## Co9Se8 in Fm-3m
DFT (r2SCAN) results
formation enthalpy: -0.20 eV atom⁻¹
lab value: formation enthalpy -617.6 kJ/mol (298.15 K, direct synthesis calorimetry)

## FeInHf2O6 in Pc
r²SCAN+U results
formation enthalpy: -2.90 eV atom⁻¹

## tetragonal ordered Sc0.75In0.25N in P4/nmm, No. 129
DFT (r2SCAN) results
formation enthalpy: -1.61 eV atom⁻¹

## triclinic FePO4 in P-1, No. 2
r²SCAN+U results
formation enthalpy: -2.20 eV atom⁻¹
lab value: FePO4 (heterosite, Pnma): formation enthalpy -299.6 kcal/mol, or -2.165 eV/atom

## orthorhombic K2TiSe3 in Cmc21, No. 36
r²SCANh results
formation enthalpy: -1.49 eV atom⁻¹

## triclinic Co3GaGe3 in P-1, No. 2
DFT (r2SCAN) results
formation enthalpy: -0.04 eV atom⁻¹

## MgTa2N4 in Fd-3m
B3LYP results
formation enthalpy: -1.20 eV atom⁻¹

## HfIr12In3B2 in P-4m2
DFT (r2SCAN) results
formation enthalpy: -0.35 eV atom⁻¹

## orthorhombic Re2RuZn2P3 in Pnma, No. 62
r²SCAN+rVV10 results
formation enthalpy: -0.32 eV atom⁻¹

## orthorhombic AuScTe3 in Pnma, No. 62
r²SCAN+rVV10 results
formation enthalpy: -0.63 eV atom⁻¹

## orthorhombic Sr2LaO3 in Pnma, No. 62
DFT (r2SCAN) results
formation enthalpy: -2.93 eV atom⁻¹

## hexagonal ZrO2 in P-6, No. 174, no spin
DFT (r2SCAN) results
formation enthalpy: -3.62 eV atom⁻¹
lab value: ZrO2 (baddeleyite, P21/c): formation enthalpy -1097.5 kJ/mol, or -3.7916 eV/atom (298 K)

## Ca2ZnP2 in Cmc21
DFT (r2SCAN) results
formation enthalpy: -1.16 eV atom⁻¹

## orthorhombic BaLa3As3S in Pmmn, No. 59
DFT (r2SCAN) results
formation enthalpy: -1.98 eV atom⁻¹

## orthorhombic Co5NiGe3 in Pnma, No. 62
DFT (r2SCAN) results
formation enthalpy: -0.04 eV atom⁻¹

## Li2Si2O5·10H2O in Cc
r²SCAN+rVV10 results
formation enthalpy: -1.46 eV atom⁻¹

## orthorhombic Mo2Re2H3 in Pbam, No. 55
DFT (r2SCAN) results
formation enthalpy: 0.03 eV atom⁻¹

## monoclinic SrCaMoTe4 in P2/m, No. 10
DFT (r2SCAN) results
formation enthalpy: -1.21 eV atom⁻¹

## orthorhombic Li4AsH in Cmc21, No. 36
r²SCAN+rVV10 results
formation enthalpy: -0.69 eV atom⁻¹

## Sr3NiO4 in Pmmm
DFT (r2SCAN) results
formation enthalpy: -2.54 eV atom⁻¹

## monoclinic Rb2SrBeH6 in P21/m, No. 11
DFT (r2SCAN) results
formation enthalpy: -0.38 eV atom⁻¹

## monoclinic NiIn4C2 in P21, No. 4
DFT (r2SCAN) results
formation enthalpy: -0.01 eV atom⁻¹

## orthorhombic BiAlO3 in P212121, No. 19
DFT (r2SCAN) results
formation enthalpy: -2.27 eV atom⁻¹

## trigonal GeRuO3 in P-3m1, No. 164
DFT (r2SCAN) results
formation enthalpy: -1.23 eV atom⁻¹